At the r2SCAN meta-GGA level, Rh2FeMgC (space group P4/mmm, tetragonal) shows a rhodium electric field gradient (Vzz) of 2.66 ×10²¹ V/m², a quadrupole asymmetry parameter for rhodium of 0.67, a carbon electric field gradient (Vzz) of -0.70 ×10²¹ V/m² and a quadrupole asymmetry parameter for carbon of 0.00.

At the r2SCAN meta-GGA level, Li3SrCrN3 (space group R-3) shows a nitrogen electric field gradient (Vzz) of 1.04 ×10²¹ V/m², a quadrupole asymmetry parameter for nitrogen of 0.79, a N quadrupolar coupling constant CQ (absolute value) of 0.513 MHz and a highest-frequency N NQR line of 0.487 MHz.

At the r2SCAN meta-GGA level, GaSc3N (space group Pm-3m, cubic) shows a scandium electric field gradient (Vzz) of -8.29 ×10²¹ V/m², a quadrupole asymmetry parameter for scandium of 0.00, a Sc quadrupolar coupling constant CQ (absolute value) of 44.1 MHz, a highest-frequency Sc NQR line of 9.45 MHz, a gallium electric field gradient (Vzz) of 0.00 ×10²¹ V/m² and a nitrogen electric field gradient (Vzz) of 0.00 ×10²¹ V/m².

According to r2SCAN meta-GGA, Cr2MnGaN (space group Pmm2) has a manganese electric field gradient (Vzz) of -9.24 ×10²¹ V/m², a quadrupole asymmetry parameter for manganese of 0.08, a Mn quadrupolar coupling constant CQ (absolute value) of 73.7 MHz, a highest-frequency Mn NQR line of 22.1 MHz, a gallium electric field gradient (Vzz) of 1.26 ×10²¹ V/m² and a quadrupole asymmetry parameter for gallium of 0.91.

At the r2SCAN+U level, CrAg3Br2F6 (space group P-1, triclinic) shows a chromium electric field gradient (Vzz) of -6.01 ×10²¹ V/m², a quadrupole asymmetry parameter for chromium of 0.27, a Cr quadrupolar coupling constant CQ (absolute value) of 21.8 MHz, a highest-frequency Cr NQR line of 11.0 MHz, a bromine electric field gradient (Vzz) of 24.4 ×10²¹ V/m² and a quadrupole asymmetry parameter for bromine of 0.36.

According to r2SCAN meta-GGA, CoZr2P2 (space group P6_3/mmc, hexagonal) has a zirconium electric field gradient (Vzz) of -1.26 ×10²¹ V/m², a quadrupole asymmetry parameter for zirconium of 0.03, a Zr quadrupolar coupling constant CQ (absolute value) of 5.37 MHz, a highest-frequency Zr NQR line of 1.61 MHz, a cobalt electric field gradient (Vzz) of 9.73 ×10²¹ V/m² and a quadrupole asymmetry parameter for cobalt of 0.12.

According to r2SCAN+rVV10, CsCdI3 (space group C2/m) has a cesium electric field gradient (Vzz) of 4.27 ×10²¹ V/m², a quadrupole asymmetry parameter for cesium of 0.55, a Cs quadrupolar coupling constant CQ (absolute value) of 0.354 MHz, a highest-frequency Cs NQR line of 0.074 MHz, a cadmium electric field gradient (Vzz) of -5.96 ×10²¹ V/m² and a quadrupole asymmetry parameter for cadmium of 0.96.

At the r2SCAN+U level, UKCs2Br6 (space group Fm-3m, cubic) shows a cesium electric field gradient (Vzz) of 0.00 ×10²¹ V/m², a potassium electric field gradient (Vzz) of 0.00 ×10²¹ V/m², a uranium electric field gradient (Vzz) of 0.00 ×10²¹ V/m², a bromine electric field gradient (Vzz) of 4.28 ×10²¹ V/m², a quadrupole asymmetry parameter for bromine of 0.00 and a Br quadrupolar coupling constant CQ (absolute value) of 32.0 MHz.

According to r2SCAN meta-GGA, Sc4GeC2 (space group Cmcm, orthorhombic) has a germanium electric field gradient (Vzz) of 11.0 ×10²¹ V/m², a quadrupole asymmetry parameter for germanium of 0.30, a Ge quadrupolar coupling constant CQ (absolute value) of 52.1 MHz, a highest-frequency Ge NQR line of 8.62 MHz, a carbon electric field gradient (Vzz) of 0.37 ×10²¹ V/m² and a quadrupole asymmetry parameter for carbon of 0.01.

According to r2SCAN meta-GGA, antiperovskite trisodium oxybromide has a sodium electric field gradient (Vzz) of -4.48 ×10²¹ V/m², a quadrupole asymmetry parameter for sodium of 0.00, a Na quadrupolar coupling constant CQ (absolute value) of 11.3 MHz, a highest-frequency Na NQR line of 5.63 MHz, an oxygen electric field gradient (Vzz) of 0.00 ×10²¹ V/m² and a bromine electric field gradient (Vzz) of 0.00 ×10²¹ V/m².

According to r2SCAN+rVV10, C4H10N10O8P2Zn3 (space group C2/c, monoclinic) has a phosphorus electric field gradient (Vzz) of -1.16 ×10²¹ V/m² and a quadrupole asymmetry parameter for phosphorus of 0.56.

At the r2SCAN+rVV10 level, ZnAg2GeTe4 (space group I-42m, tetragonal) shows a silver electric field gradient (Vzz) of -3.64 ×10²¹ V/m², a quadrupole asymmetry parameter for silver of 0.00, a zinc electric field gradient (Vzz) of 1.44 ×10²¹ V/m², a quadrupole asymmetry parameter for zinc of 0.00, a Zn quadrupolar coupling constant CQ (absolute value) of 4.25 MHz and a highest-frequency Zn NQR line of 1.27 MHz.

At the r2SCAN meta-GGA level, Cr4Nb2Ge3C3 (space group C2/c, monoclinic) shows a niobium electric field gradient (Vzz) of -2.78 ×10²¹ V/m², a quadrupole asymmetry parameter for niobium of 0.07, a Nb quadrupolar coupling constant CQ (absolute value) of 21.5 MHz and a highest-frequency Nb NQR line of 3.58 MHz.

At the r2SCAN meta-GGA level, Al3RuSc (space group Pm-3m, cubic) shows a scandium electric field gradient (Vzz) of 4.01 ×10²¹ V/m², a quadrupole asymmetry parameter for scandium of 0.00, a Sc quadrupolar coupling constant CQ (absolute value) of 21.3 MHz, a highest-frequency Sc NQR line of 4.57 MHz, a ruthenium electric field gradient (Vzz) of 1.40 ×10²¹ V/m² and a quadrupole asymmetry parameter for ruthenium of 0.00.

According to r2SCAN meta-GGA, Ir6NiFe (space group P4/mmm, tetragonal) has an iron electric field gradient (Vzz) of 0.87 ×10²¹ V/m², a quadrupole asymmetry parameter for iron of 0.83, a nickel electric field gradient (Vzz) of 0.84 ×10²¹ V/m², a quadrupole asymmetry parameter for nickel of 0.65, a Ni quadrupolar coupling constant CQ (absolute value) of 3.27 MHz and a highest-frequency Ni NQR line of 1.75 MHz.

According to r2SCAN+rVV10, Ba4P2O (space group I4mm, tetragonal) has an oxygen electric field gradient (Vzz) of 3.69 ×10²¹ V/m², a quadrupole asymmetry parameter for oxygen of 0.00, an O quadrupolar coupling constant CQ (absolute value) of 2.28 MHz and a highest-frequency O NQR line of 0.685 MHz.